Q: What does r2SCAN give for orthorhombic O6 S1 Zr1 (Pnma, No. 62)?
A: The mean Bader charge (Zr) is 2.79 e, the mean Bader charge (S) is 4.19 e and the mean Bader charge (O) is -1.16 e.

Task: estimate the r2SCAN result for tetragonal Mg5 Pd1 Zn2 (I4/mcm, No. 140).
Answer: quadrupole coupling size (Zn) 12.2 MHz and highest NQR line (Zn) 3.65 MHz

Q: What does r2SCAN give for triclinic Cu2 Mg1 O12 Si4 (P-1, No. 2)?
A: The hole mass (at 2° from a) is 8.2 m_e, the hole mass (at 8° from c) is 16 m_e and the hole mass (at 3° from the normal to the ac plane) is 20 m_e.

Q: What does r2SCAN give for orthorhombic Cu3 Sn1 (Cmcm, No. 63)?
A: The plasma frequency is 6.43 eV, the rms Fermi velocity is 9.53 ×10⁵ m/s, the resistivity times mean free path is 11.8 ×10⁻¹⁶ Ω m², the lowest plasma frequency is 5.76 eV, the highest plasma frequency is 7.06 eV and the resistivity times mean free path along best axis is 10.0 ×10⁻¹⁶ Ω m².

Task: estimate the HSE06 result for K3TlY2O6 (C2/m).
Answer: computed band gap 3.4 eV

Task: estimate the r2SCAN result for tetragonal Ni1 Si1 Y1 (I41md, No. 109).
Answer: computed band gap 0.0 eV

Q: What does r2SCAN give for VRuIrPt (Pmmm)?
A: The states at Fermi level with spin-orbit coupling is 0.44 per eV per atom and the cohesive energy with spin-orbit coupling is 6.01 eV/atom.

Q: What does r2SCAN give for cubic In12 Rh1 Y4 (Im-3m, No. 229)?
A: The absorption of a small sphere in water (400 to 700 nm) is 13 μm²/μm³ and the absorption of a small sphere in water (700 to 1350 nm) is 4.3 μm²/μm³.

Q: What does HSE06 give for quadruple perovskite BiMn7O12 (Cm, No. 8)?
A: The mean electron mass is 0.87 electron masses.

Task: estimate the r2SCAN+rVV10 result for Ba2N2S (C2/c).
Answer: mean Bader charge (Ba) 1.43 e, mean Bader charge (N) -0.70 e and mean Bader charge (S) -1.46 e

Q: What does r2SCAN give for hexagonal Ga1 Rh1 Th1 (P-62m, No. 189)?
A: The field gradient Vzz (Th) is 26.6 ×10²¹ V/m², the field gradient's asymmetry (Th) is 0.56, the quadrupole coupling size (Th) is 2002 MHz, the highest NQR line (Th) is 570 MHz, the field gradient Vzz (Ga) is -5.66 ×10²¹ V/m² and the field gradient's asymmetry (Ga) is 0.23.

Task: estimate the r2SCAN result for CrMnZn (Imm2).
Answer: mean Bader charge (Cr) 0.35 e, mean Bader charge (Mn) 0.13 e and mean Bader charge (Zn) -0.48 e

Q: What does r2SCAN give for cubic Cr1 Pd3 Se4 (P-43m, No. 215)?
A: The energy of formation is -0.3 eV per atom.

Q: What does r2SCAN give for Ca7Pd3 (P63mc)?
A: The volume is 30 Å³ per atom.

Task: estimate the r2SCAN result for orthorhombic Au1 Pt1 Zn2 (Cmmm, No. 65).
Answer: reflectance (450 nm) 45 %, reflectance (550 nm) 59 %, reflectance (633 nm) 66 % and reflectance (650 nm) 67 %

Task: estimate the r2SCAN result for tetragonal Ni1 Zn1 Zr2 (P4/mmm, No. 123).
Answer: quadrupole coupling size (Ni) 4.42 MHz, highest NQR line (Ni) 2.21 MHz, field gradient Vzz (Zn) 0.55 ×10²¹ V/m², field gradient's asymmetry (Zn) 0.00, quadrupole coupling size (Zn) 1.63 MHz and highest NQR line (Zn) 0.490 MHz